First-principles data

At the BEEF-vdW on rev-vdW-DF2 geometries level, an ordered monolayer of C6H6O (R-OH → RO* + ½ H2, R = phenyl) on bare Cu(100) (remark: not checked against measurements; a small difference, which magnifies errors) shows a reaction energy per added molecule (on going from 3.94 to 4.51 per nm², negative if favourable) of -0.5 eV and a reaction energy per added molecule (on going from 4.51 to 5.26 per nm², negative if favourable) of 0.6 eV.

At the optB88-vdW on rev-vdW-DF2 geometries level, an ordered monolayer of the amine C10H6F17N (R-NH2 → RNH2*, R = 1H,1H,2H,2H-perfluorodecyl) on bare (111)-oriented iridium surface (remark: not checked against measurements; a thicker slab probably binds a little more strongly; a small difference, which magnifies errors) shows a reaction energy per added molecule (on going from 2.24 to 2.62 per nm², negative if favourable) of -2.5 eV and a reaction energy per added molecule (on going from 2.62 to 3.14 per nm², negative if favourable) of -1.8 eV.

At the optB88-vdW on rev-vdW-DF2 geometries level, an ordered monolayer of the sulfonic acid C10H5F17O3S (R-SO3H → RSO3* + ½ H2, R = 1H,1H,2H,2H-perfluorodecyl) on bare (111)-oriented gold surface (remark: not checked against measurements; without the herringbone reconstruction; a small difference, which magnifies errors) shows a reaction energy per added molecule (on going from 2.29 to 2.75 per nm², negative if favourable) of -2.4 eV and a reaction energy per added molecule (on going from 2.75 to 3.43 per nm², negative if favourable) of -1.9 eV.

According to BEEF-vdW on rev-vdW-DF2 geometries, an ordered monolayer of the sulfonic acid C6H6O3S (R-SO3H → RSO3* + ½ H2, R = phenyl) on bare (111)-oriented nickel surface (remark: not checked against measurements; a small difference, which magnifies errors) has a reaction energy per added molecule (on going from 3.21 to 3.85 per nm², negative if favourable) of -0.9 eV and a reaction energy per added molecule (on going from 3.85 to 4.81 per nm², negative if favourable) of 0.0 eV.

At the BEEF-vdW on rev-vdW-DF2 geometries level, an ordered monolayer of the thiol C6H5F9S (R-SH → RS* + ½ H2, R = 1H,1H,2H,2H-perfluorohexyl) on bare (0001)-oriented cobalt surface (remark: not checked against measurements; a small difference, which magnifies errors) shows a reaction energy per added molecule (on going from 2.72 to 3.17 per nm², negative if favourable) of -1.6 eV and a reaction energy per added molecule (on going from 3.17 to 3.81 per nm², negative if favourable) of -2.5 eV.

At the optB88-vdW on rev-vdW-DF2 geometries level, an ordered monolayer of the thiol C10H5F17S (R-SH → RS* + ½ H2, R = 1H,1H,2H,2H-perfluorodecyl) on clean TiC(100) surface (remark: not checked against measurements; a small difference, which magnifies errors) shows a reaction energy per added molecule (on going from 2.68 to 3.06 per nm², negative if favourable) of -0.8 eV and a reaction energy per added molecule (on going from 3.06 to 3.57 per nm², negative if favourable) of -1.8 eV.

At the optB88-vdW on rev-vdW-DF2 geometries level, an ordered monolayer of the carboxylic acid C13H26O2 (R-COOH → RCOO* + ½ H2, R = dodecyl) on bare CoSi2(111), ending in a Si-Co-Si trilayer (remark: not checked against measurements; a small difference, which magnifies errors) shows a reaction energy per added molecule (on going from 3.28 to 4.10 per nm², negative if favourable) of -3.8 eV.

According to optB88-vdW on rev-vdW-DF2 geometries, an ordered monolayer of the phosphonic acid C11H25O4P (R-PO(OH)2 → RPO3H* + ½ H2, R = 11-hydroxyundecyl) on bare Ta(110) (remark: not checked against measurements; a small difference, which magnifies errors) has a reaction energy per added molecule (on going from 3.72 to 4.35 per nm², negative if favourable) of -5.2 eV and a reaction energy per added molecule (on going from 4.35 to 5.21 per nm², negative if favourable) of -3.4 eV.

At the rev-vdW-DF2 level, an ordered monolayer of the amine C6H7N (R-NH2 → RNH2*, R = phenyl) on bare (111)-oriented palladium surface (remark: not checked against measurements; r2SCAN+rVV10's magnetism here may be an artefact; a small difference, which magnifies errors; at one density or more, not every molecule is bonded to the surface) shows a reaction energy per added molecule (on going from 3.81 to 4.36 per nm², negative if favourable) of -0.5 eV.

At the r2SCAN+rVV10 on rev-vdW-DF2 geometries level, an ordered monolayer of the carboxylic acid C12H24O3 (R-COOH → RCOO* + ½ H2, R = 11-hydroxyundecyl) on clean TiN(100) surface (remark: not checked against measurements; a small difference, which magnifies errors) shows a reaction energy per added molecule (on going from 3.20 to 3.74 per nm², negative if favourable) of -3.7 eV and a reaction energy per added molecule (on going from 3.74 to 4.48 per nm², negative if favourable) of -3.5 eV.

At the optB88-vdW on rev-vdW-DF2 geometries level, an ordered monolayer of the thiol C2H6S (R-SH → RS* + H*, R = ethyl, H* on a surface anion) on bare ZnO(10-10) in the wurtzite structure (remark: not checked against measurements; a small difference, which magnifies errors) shows a reaction energy per added molecule (on going from 2.98 to 3.98 per nm², negative if favourable) of -1.9 eV and a reaction energy per added molecule (on going from 3.98 to 4.47 per nm², negative if favourable) of -1.5 eV.

According to BEEF-vdW on rev-vdW-DF2 geometries, an ordered monolayer of the amine C12H27N (R-NH2 → RNH2*, R = dodecyl) on bare rutile TiO2(110) (remark: not checked against measurements; sensitive to the slab's thickness; a small difference, which magnifies errors) has a reaction energy per added molecule (on going from 2.61 to 3.49 per nm², negative if favourable) of -0.1 eV.

At the optB88-vdW on rev-vdW-DF2 geometries level, an ordered monolayer of the phosphonic acid C18H39O3P (R-PO(OH)2 → RPO3H* + H*, R = octadecyl, H* on a surface anion) on α-Al₂O₃ (surface orientation (1-102), no adsorbates) (remark: not checked against measurements; a small difference, which magnifies errors; at one density or more, protons moved, so the layer isn't quite the equation's product) shows a reaction energy per added molecule (on going from 2.74 to 4.11 per nm², negative if favourable) of -6.6 eV.

According to r2SCAN+rVV10 on rev-vdW-DF2 geometries, an ordered monolayer of the phosphonic acid C10H6F17O3P (R-PO(OH)2 → RPO3H* + H*, R = 1H,1H,2H,2H-perfluorodecyl, H* on a surface anion) on bare m-ZrO₂(001) surface (remark: not checked against measurements; the surface may rebuild to a lower form; a small difference, which magnifies errors; at one density or more, protons moved, so the layer isn't quite the equation's product; at one density or more, includes a rearrangement of the surface) has a reaction energy per added molecule (on going from 2.48 to 3.73 per nm², negative if favourable) of -3.6 eV.

At the BEEF-vdW on rev-vdW-DF2 geometries level, an ordered monolayer of C6H6O (R-OH → RO* + ½ H2, R = phenyl) on clean NiAl(110) surface (remark: not checked against measurements; a small difference, which magnifies errors) shows a reaction energy per added molecule (on going from 3.46 to 4.33 per nm², negative if favourable) of -1.1 eV.

At the BEEF-vdW on rev-vdW-DF2 geometries level, an ordered monolayer of the phosphonic acid C8H19O3P (R-PO(OH)2 → RPO3H* + ½ H2, R = octyl) on bare (111)-oriented rhodium surface (remark: not checked against measurements; a small difference, which magnifies errors) shows a reaction energy per added molecule (on going from 3.22 to 4.02 per nm², negative if favourable) of -0.8 eV and a reaction energy per added molecule (on going from 4.02 to 4.60 per nm², negative if favourable) of -1.9 eV.